Computed values

Ge on Ga's site in Ga3AlP4 [P-43m] (an ordered alloy) was studied in r²SCAN, where its unpaired electrons (charge +1) equals 0.0, its unpaired electrons (charge 0) equals 1 and its local moment on the Ge atom (charge 0, in its PAW sphere) equals 0.09 μB.
Within r²SCAN+rVV10, a rhenium atom occupying a cadmium lattice site in wurtzite cadmium monosulfide [P63mc, hexagonal] (remark: the spin is unsure) is found to have a unpaired electrons (charge +3) of 2, a unpaired electrons (charge +2) of 1, a unpaired electrons (charge +1) of 0.0, a local moment on the Re atom (charge +3, in its PAW sphere) of 1.34 μB and a local moment on the Re atom (charge +2, in its PAW sphere) of 0.71 μB.
A silicon atom occupying a sulfur lattice site in CdI2-type hafnium(IV) sulfide was studied in r²SCAN+rVV10 (remark: the spin is unsure), where its unpaired electrons (charge +4) equals 0.0, its unpaired electrons (charge +3) equals 1, its unpaired electrons (charge 0) equals 2, its unpaired electrons (charge -1) equals 1 and its unpaired electrons (charge -2) equals 0.0.
A niobium atom occupying a carbon lattice site in silicon carbodiimide nitride [Aea2, orthorhombic] was studied in r²SCAN (remark: the spin is unsure), where its unpaired electrons (charge +2) equals 1, its unpaired electrons (charge +1) equals 0.0, its unpaired electrons (charge 0) equals 1, its unpaired electrons (charge -1) equals 0.0, its unpaired electrons (charge -2) equals 1 and its unpaired electrons (charge -3) equals 0.0.
A barium atom occupying a calcium lattice site in fluorite calcium difluoride was studied in r²SCAN, where its unpaired electrons (charge 0) equals 0.0, its unpaired electrons (charge -1) equals 1 and its local moment on the Ba atom (charge -1, in its PAW sphere) equals 0.04 μB.
A potassium atom occupying a silicon lattice site in zircon (ZrSiO4) was studied in r²SCAN, where its unpaired electrons (charge +2) equals 1, its unpaired electrons (charge +1) equals 0.0, its unpaired electrons (charge 0) equals 1, its unpaired electrons (charge -1) equals 0.0, its unpaired electrons (charge -2) equals 1 and its unpaired electrons (charge -3) equals 0.0.
A hafnium atom occupying a gallium lattice site in ordered Ga0.5Al0.5Sb [P-4m2, tetragonal] (alloy with an ordered atomic arrangement) was studied in r²SCAN+rVV10, where its unpaired electrons (charge +1) equals 0.0, its unpaired electrons (charge 0) equals 1 and its local moment on the Hf atom (charge 0, in its PAW sphere) equals 0.47 μB.
A potassium atom occupying a germanium lattice site in argutite (germanium(IV) oxide) was studied in r²SCAN, where its unpaired electrons (charge -2) equals 1 and its unpaired electrons (charge -3) equals 0.0.
An interstitial silver atom in ordered Ga0.125Al0.875N [Cm, monoclinic] (alloy with an ordered atomic arrangement) was studied in r²SCAN (remark: the spin is unsure; a lower state may be missing), where its unpaired electrons (charge +2) equals 1, its unpaired electrons (charge +1) equals 0.0, its unpaired electrons (charge -1) equals 0.0 and its local moment on the Ag atom (charge +2, in its PAW sphere) equals 0.15 μB.
An interstitial nickel atom in indium monoantimonide-I was studied in r²SCAN+rVV10 (remark: a lower state may be missing), where its unpaired electrons (charge +1) equals 1, its unpaired electrons (charge 0) equals 0.0 and its local moment on the Ni atom (charge +1, in its PAW sphere) equals 0.52 μB.
Within r²SCAN, an interstitial molybdenum atom in ordered Mg0.25Zn0.75Se [P-43m, cubic] (alloy with an ordered atomic arrangement) (remark: the spin is unsure; a lower state may be missing) is found to have a unpaired electrons (charge +3) of 3, a unpaired electrons (charge +2) of 2, a unpaired electrons (charge +1) of 1, a local moment on the Mo atom (charge +3, in its PAW sphere) of 2.45 μB, a local moment on the Mo atom (charge +2, in its PAW sphere) of 1.61 μB and a local moment on the Mo atom (charge +1, in its PAW sphere) of 0.81 μB.
Within r²SCAN+rVV10, Sr on Al's site in AlSb [F-43m] is found to have a unpaired electrons (charge +1) of 0.0, a unpaired electrons (charge 0) of 1 and a unpaired electrons (charge -1) of 0.0.
A vanadium atom occupying a lead lattice site in macedonite (lead(II) titanate) was studied in r²SCAN, where its unpaired electrons (charge +3) equals 0.0, its unpaired electrons (charge +1) equals 2, its unpaired electrons (charge 0) equals 3, its local moment on the V atom (charge +1, in its PAW sphere) equals 1.82 μB and its local moment on the V atom (charge 0, in its PAW sphere) equals 2.41 μB.
A phosphorus atom occupying a gallium lattice site in ordered Ga0.875Al0.125As [F-43m, cubic] (ordered-alloy cell, site 4a, As coordination number 4, mean interatomic distance to these As atoms 2.46 Å) was studied in r²SCAN, where its unpaired electrons (charge +2) equals 0.0, its unpaired electrons (charge +1) equals 1, its unpaired electrons (charge 0) equals 0.0 and its local moment on the P atom (charge +1, in its PAW sphere) equals 0.10 μB.
Within r²SCAN+rVV10, a sodium atom occupying a cadmium lattice site in zinc blende cadmium(II) telluride [F-43m, cubic] is found to have a unpaired electrons (charge 0) of 1 and a unpaired electrons (charge -1) of 0.0.
Within r²SCAN, Fe on In's site in InAlP2 [P-4m2] is found to have a unpaired electrons (charge 0) of 5, a unpaired electrons (charge -1) of 4, a local moment on the Fe atom (charge 0, in its PAW sphere) of 3.62 μB and a local moment on the Fe atom (charge -1, in its PAW sphere) of 3.26 μB.